DFT results

compound & symmetry & system & method & remark & result \\
\hline
manganese metal & Cmcm, No. 63 & - & HSE06 & - & near-Fermi-level density of states (DOS, window half-width ≈ 0.2 eV) 0.784 states/eV per atom \\
AgMg$_4$Sc$_3$ & P4/mmm, No. 123 & - & HISS & - & near-Fermi-level density of states (DOS, window half-width ≈ 0.2 eV) 0.597 states/eV per atom \\
BaPtZn$_3$ & Cmc2$_1$, No. 36 & (110)-oriented surface, 8.1-Å-thick slab & PBEsol & doubtful & near-Fermi-level density of states (DOS, window half-width ≈ 0.2 eV) 0.372 states/eV per atom \\
AgAl$_5$Ni$_4$ & P4/mmm, No. 123 & - & r2SCAN+rVV10 & - & near-Fermi-level density of states (DOS, window half-width ≈ 0.2 eV) 0.356 states/eV per atom \\
Ta5Nb4Ru & P4/mmm & (101) surface, 9.5 Å film & r2SCAN+SOC & - & near-Fermi-level density of states (DOS, window half-width ≈ 0.2 eV) 0.956 states/eV per atom \\
Ni$_6$RhW & I4/mmm, No. 139 & (100)-oriented surface, 3.6-Å-thick slab & HSE06 & - & near-Fermi-level density of states (DOS, window half-width ≈ 0.2 eV) 0.281 states/eV per atom; spin polarisation of the electronic states near the Fermi level 36.35 %; maximum local spin moment 0.961 μB \\
Pd$_2$Sc$_3$ & P4/mmm, No. 123 & (101)-oriented surface, 12.8-Å-thick slab & r2SCAN & - & near-Fermi-level density of states (DOS, window half-width ≈ 0.2 eV) 0.966 states/eV per atom \\
CoFeHfSi$_2$ & I$\bar{4}$m2, No. 119 & (100)-oriented surface, 7.5-Å-thick slab & PBEsol & - & near-Fermi-level density of states (DOS, window half-width ≈ 0.2 eV) 0.806 states/eV per atom \\
O$_4$RuTi & P2$_1$/c, No. 14 & (001)-oriented surface, 7.3-Å-thick slab & LDA & - & near-Fermi-level density of states (DOS, window half-width ≈ 0.2 eV) 0.551 states/eV per atom \\
Pd8Al & I4/mmm & (001) surface, 7.7 Å film & PBEsol & - & near-Fermi-level density of states (DOS, window half-width ≈ 0.2 eV) 1.183 states/eV per atom \\
4Ha-tantalum(IV) selenide & - & 2D form, 3-layer stack & r2SCAN+D3(BJ) & - & near-Fermi-level density of states (DOS, window half-width ≈ 0.2 eV) 0.771 states/eV per atom \\
Ge$_2$IrPd & Pmn2$_1$, No. 31 & (100)-oriented surface, 10.9-Å-thick slab & vdW-DF3-opt2 & - & near-Fermi-level density of states (DOS, window half-width ≈ 0.2 eV) 0.371 states/eV per atom \\
AgLa$_2$Sr & P4mm, No. 99 & (110)-oriented surface, 8.0-Å-thick slab & HSE03 & - & near-Fermi-level density of states (DOS, window half-width ≈ 0.2 eV) 1.047 states/eV per atom \\
Ca$_2$IrMg$_3$ & P6$_3$/mmc, No. 194 & (10$\bar{1}$0)-oriented surface, 15.3-Å-thick slab & r2SCAN+D3(BJ) & - & near-Fermi-level density of states (DOS, window half-width ≈ 0.2 eV) 0.610 states/eV per atom \\
C$_2$NbSc & P6$_3$/mmc, No. 194 & (11$\bar{2}$0)-oriented surface, 4.8-Å-thick slab & r2SCAN+rVV10 & - & near-Fermi-level density of states (DOS, window half-width ≈ 0.2 eV) 0.479 states/eV per atom \\
CTa$_2$Zr & Cmmm, No. 65 & (100)-oriented surface, 4.8-Å-thick slab & PBEsol+SOC & - & near-Fermi-level density of states (DOS, window half-width ≈ 0.2 eV) 1.162 states/eV per atom \\
YGeS & I4/mmm & (100) surface, 3.7 Å film & vdW-DF3-opt2 & - & near-Fermi-level density of states (DOS, window half-width ≈ 0.2 eV) 0.729 states/eV per atom \\
C$_2$NbV$_2$ & R$\bar{3}$m, No. 166 & (11$\bar{2}$0)-oriented surface, 6.0-Å-thick slab & HSE03 & - & near-Fermi-level density of states (DOS, window half-width ≈ 0.2 eV) 0.638 states/eV per atom \\
AsRh$_2$SiSr & I4mm, No. 107 & - & PBEsol & - & near-Fermi-level density of states (DOS, window half-width ≈ 0.2 eV) 0.525 states/eV per atom; polycrystalline shear modulus in the Voigt-Reuss-Hill approximation 62.77 GPa; isotropic Young's modulus in the Voigt–Reuss–Hill (VRH) scheme 155.1 GPa; elastic tensor component C$_{11}$ 195.4 GPa; elastic tensor component C$_{12}$ 70.80 GPa; elastic tensor component C$_{13}$ 67.95 GPa \\
BaIn & Cmcm, No. 63 & (001)-oriented surface, 8.2-Å-thick slab & PBEsol & - & near-Fermi-level density of states (DOS, window half-width ≈ 0.2 eV) 0.739 states/eV per atom \\
Cu$_2$NbZn$_3$ & P4/mmm, No. 123 & (110)-oriented surface, 4.0-Å-thick slab & LDA & - & near-Fermi-level density of states (DOS, window half-width ≈ 0.2 eV) 0.582 states/eV per atom \\
LaIrSn3 & - & (100) film, about 10 Å thick (on the ordered crystal's own axes), with Cd for the outermost Sn & BLYP & - & near-Fermi-level density of states (DOS, window half-width ≈ 0.2 eV) 0.498 states/eV per atom \\
Al$_5$Co$_4$Ni & P4/mmm, No. 123 & (110)-oriented surface, 4.0-Å-thick slab & SG4 & - & near-Fermi-level density of states (DOS, window half-width ≈ 0.2 eV) 1.183 states/eV per atom \\
Ni$_2$SnTe$_2$ & P6$_3$/mmc, No. 194 & 2D form, 2-layer stack & HSE06+D3(BJ) & - & near-Fermi-level density of states (DOS, window half-width ≈ 0.2 eV) 0.428 states/eV per atom \\